Computed values

## Ru2AlSi (space group Fm-3m), [110] axis strained uniaxially by -0.5%
PET-OMat-S (machine-learned potential) results
remark: without LO-TO splitting
highest zone-center phonon: 345 cm-1

## BeZnS2 (space group P-4m2)
PET-OMat-S+D3(BJ) (machine-learned potential) results
bulk modulus: 87 GPa

## ordered Sn0.25Si0.75O2 (space group Cmmm)
DFT (PBEsol) results
computed band gap: 3.32 eV

## TiMnGa (space group I4mm)
PET-OMat-S (machine-learned potential) results
formation energy: -0.36 eV/atom